Calculated properties

| Crystal | Space group | Functional | Remark | CBM effective mass [m_0] |
|---|---|---|---|---|
| calcium zinc oxide Ca2Zn3O5 | R3m | mBJ | - | 0.46 |
| CaPbCdO2Cl2 | Cm | HSE06 | - | 0.84 |
| scandium indium aluminum nitride ScInAlN3 | P3m1 | MS-B86bl | - | 0.54 |
| Sc4S7O | Cm | PBEsol | - | 0.52 |
| LiH4WNS4 | I-4 | SCAN+rVV10 | - | 0.88 |
| CdSbO2I | P21/m | HSE06 | - | 0.46 |
| Pb4SnSSe4 | R3m | BEEF-vdW | - | 0.15 |
| lithium aluminum gallium selenide Li2AlGaSe4 | I-4 | PBEsol | - | 0.26 |
| Mg2GeO4 | I-42m | PBEsol | - | 0.39 |
| As2TlO4F | C2/m | r2SCAN | doubtful: it relaxed to a cell whose proportions differ from the given one's by over 8% | 0.62 |
| Cd4Zn4S5Se3 | R3m | r2SCAN | - | 0.15 |
| Ga2SSe2 | Imm2 | r2SCAN | - | 0.20 |
| MgSc2SiO6 | I4/m | PBEsol | - | 1.23 |
| NaAuCdSiS2Se2 | P1 | r2SCAN+D3(BJ) | - | 0.30 |
| Cd4MgHgSe5Te | Cm | r2SCAN+D3(BJ) | - | 0.09 |
| Mg2SnGeN4 | Pc | rev-vdW-DF2 | - | 0.21 |
| lithium yttrium bismuth telluride Li2YBiTe4 | P2/m | optB88-vdW | doubtful | 0.27 |
| GaPOS3 | P1 | vdW-DF | - | 1.08 |
| Ca3NF3 | Pm-3m | LDA | - | 0.48 |
| Pb2CdSnSe4 | R3m | r2SCAN | doubtful | 0.16 |
| Ba2MgB2S6 | C2/m | TASK | - | 0.79 |
| Hg2SiSe4 | I-4 | LMBJ | - | 0.20 |
| KCd2InSe4 | I-42m | PBEsol | doubtful: it relaxed to a cell whose proportions differ from the given one's by over 8% | 0.11 |
| RbMg4P2As | P4/mmm | r2SCAN | - | 0.38 |